DFT results

rev-vdW-DF2 gives h-BN (biaxial ε∥ = -2.25%, (0001) plane) a computed band gap of 3.7 eV. Measurements on unstrained BN (hexagonal, P63/mmc) find a band gap of 6.4 eV (approximate).
PBE+D4 gives rhombohedral ordered Mg0.5Cd0.5S in #166 (-1.6% axial strain in the [11-20] direction) a hole mass (harmonic mean over directions) of 0.728 m_e, an energy relative to the unstrained cell of 1.683 meV/atom and a uniaxial stress, positive in tension of -1.874 GPa.